CsHgFCl2 [P21/m] was studied in DFT (LDA) (remark: doubtful), where its hole conductivity effective mass (directional harmonic mean) equals 3.794 m₀.